Simulation summary

MS2 predicts that PtCu (Pm$\bar{3}$m) has an E$_{f}$ of -0.08 eV atom⁻¹.